Si dangling bond (backed by three O) with added S near the interface of SiO2 on Si0.75Ge0.25(001) strained to Si, 3.6 Å into the a-SiO2 from interface 2 | r2SCAN meta-GGA (remark: one site in one model; one charge is only metastable; a lower structure may be missing; the same calculation in HSE06 missed its lab check) | E_t − E_v (0/-1), Si0.75Ge0.25: -0.18 eV